Computed values

Q: What does r²SCAN+D3(BJ) give for AsITe in #11 (under biaxial strain of -1.2% in the (100) plane)?
A: The electron effective mass is 0.24 m_e.